DFT results

- TaAlRu4 intermetallic [F-43m]: RPA@r2SCAN formation energy per atom 0.04 eV atom⁻¹
- Hf2PdTe3Se3 [R3]: r2SCAN+rVV10 formation energy per atom -0.91 eV atom⁻¹
- Mo3SSe2Te3 [P3m1]: mBEEF (remark: doubtful: it includes the strain energy of another functional's geometry) formation energy per atom -0.22 eV atom⁻¹
- NaRbAsH [P3m1]: PET-OMat-S (machine-learned potential) formation energy per atom -0.33 eV atom⁻¹
- Sr8IrRu3 intermetallic [Pm-3m]: PET-OMat-S (machine-learned potential) formation energy per atom 0.39 eV atom⁻¹
- TaNi5 intermetallic [P-62m]: DFT (PBEsol) formation energy per atom -0.24 eV atom⁻¹
- Ga2TeSSe [Cc]: PET-OMat-S (machine-learned potential) formation energy per atom -0.51 eV atom⁻¹
- FrAg4Br5 (francium silver bromide) [Immm]: mBEEF formation energy per atom -0.73 eV atom⁻¹
- Ga2AsSb [P4/nmm]: DFT (PBEsol) formation energy per atom 0.01 eV atom⁻¹
- CaCoAlSi2 [I-4m2]: LAK formation energy per atom -0.30 eV atom⁻¹
- Ba2Bi2O5 (barium bismuth oxide) [P2_1/c]: r2SCAN meta-GGA formation energy per atom -2.09 eV atom⁻¹
- InGaPAs [Pmn21]: r2SCAN meta-GGA formation energy per atom -0.41 eV atom⁻¹